DFT-PBEsol run on ordered Hf0.25Ti0.75Si (space group Pm, no. 6), ε_[100] = -1.5%, uniaxial finished: atomic volume = 15.0 Å^3/atom
SevenNet-0 (machine-learned potential) run on K2TeBrF6 (space group Fm-3m, no. 225) (remark: without LO-TO splitting) finished: maximum zone-center phonon frequency (no LO-TO splitting) = 415 cm-1